With G0W0@ωB97X-D3(BJ)//ωB97X-D3(BJ), we obtain for gaseous Co(OAc)2 (name: bis(acetato)cobalt) (remark: not checked against measurements) a binding energy of occupied level 1 (counted from the highest, with levels of like energy grouped) of 10.2 eV, a binding energy of occupied level 2 (counted from the highest, with levels of like energy grouped) of 10.5 eV, a binding energy of occupied level 3 (counted from the highest, with levels of like energy grouped) of 10.5 eV, a binding energy of occupied level 4 (counted from the highest, with levels of like energy grouped) of 11.3 eV, a binding energy of occupied level 5 (counted from the highest, with levels of like energy grouped) of 11.4 eV and a binding energy of occupied level 6 (counted from the highest, with levels of like energy grouped) of 11.6 eV.

With G0W0@ωB97X-D3(BJ)//ωB97X-D3(BJ), we obtain for gaseous WCl5(AsH3) (name: (arsine)pentachlorotungsten) (remark: not checked against measurements) a binding energy of occupied level 1 (counted from the highest, with levels of like energy grouped) of 8.4 eV, a binding energy of occupied level 2 (counted from the highest, with levels of like energy grouped) of 10.7 eV, a binding energy of occupied level 3 (counted from the highest, with levels of like energy grouped) of 10.7 eV, a binding energy of occupied level 4 (counted from the highest, with levels of like energy grouped) of 11.2 eV, a binding energy of occupied level 5 (counted from the highest, with levels of like energy grouped) of 11.4 eV and a binding energy of occupied level 6 (counted from the highest, with levels of like energy grouped) of 11.5 eV.